## zincblende Si0.5Ge0.5 [#216], gallium at the silicon position adjacent to gallium at the silicon position, an ordered alloy, charge -1, spin 1/2, about C2v symmetry, nucleus: Si with 4 Ge at 2.40 Å, 9.92 Å from the atom with the most spin, mean of 2 alike
DD-PBE0 on HSE06 geometries results
remark: the cell is far too small for this state; the isotropic part lacks core polarization
isotropic HFCC of ²⁹Si: -0.57 MHz
anisotropic HF interaction constant b for ²⁹Si (defined by A∥ = a + 2b): -1.77 MHz